Calculated properties

CuCoB2O5 (space group P-1) by r2SCAN+U -> largest atomic moment 2.61 μB, magnetisation 0.00 T, lead of parallel spins over the best other order -9 meV per magnetic atom
SrMnGeO5 (space group Cmce) by r2SCAN+U -> largest atomic moment 2.50 μB, magnetisation 0.00 T, lead of parallel spins over the best other order -4 meV per magnetic atom
Li2SrCr2Se5 (space group P2/c) by DFT (r2SCAN) (remark: the magnetic order is undecided) -> largest atomic moment 3.00 μB, magnetisation 0.33 T, lead of parallel spins over the best other order 0.0 meV per magnetic atom
NiIr2O5 (space group C2/m) by r2SCAN+U (remark: the magnetic order is undecided) -> largest atomic moment 1.65 μB, magnetisation 0.05 T, size of the spin polarisation at Fermi level 2 %, lead of parallel spins over the best other order -88 meV per magnetic atom
MgMn2AlGe2 (space group P4/nmm) by DFT (r2SCAN) -> largest atomic moment 3.29 μB, magnetisation 0.00 T, size of the spin polarisation at Fermi level 0.00 %, lead of parallel spins over the best other order -30 meV per magnetic atom
Ag2InSbO6 (space group P-1) by r2SCAN+rVV10 (remark: the magnetic order is undecided) -> largest atomic moment 0.18 μB, magnetisation 0.00 T, size of the spin polarisation at Fermi level 0.00 %, lead of parallel spins over the best other order -1 meV per magnetic atom
TaVI6 (space group P42/m) by r2SCAN+U+rVV10 (remark: the magnetic order is undecided) -> largest atomic moment 2.58 μB, magnetisation 0.08 T, lead of parallel spins over the best other order 0.3 meV per magnetic atom
HfMoO4 (space group I41/a) by r2SCAN+U -> largest atomic moment 1.26 μB, magnetisation 0.37 T, lead of parallel spins over the best other order 2 meV per magnetic atom
Cr2SnSe5 (space group P-1) by r2SCAN+rVV10 -> largest atomic moment 2.96 μB, magnetisation 0.00 T, lead of parallel spins over the best other order -8 meV per magnetic atom
Cd6BeCoCr16S32 (space group P3m1) by hybrid DFT (HSE06) (remark: the magnetic order is undecided) -> largest atomic moment 2.93 μB, magnetisation 0.50 T, lead of parallel spins over the best other order -14 meV per magnetic atom
V2Pd7Te2 (space group Amm2) by DFT-PBEsol -> largest atomic moment 1.19 μB, magnetisation 0.00 T, size of the spin polarisation at Fermi level 0.00 %, lead of parallel spins over the best other order -20 meV per magnetic atom
CuSiF6 (space group P-1) by r2SCAN+U (remark: the magnetic order is undecided) -> largest atomic moment 0.85 μB, magnetisation 0.13 T, lead of parallel spins over the best other order 0.0 meV per magnetic atom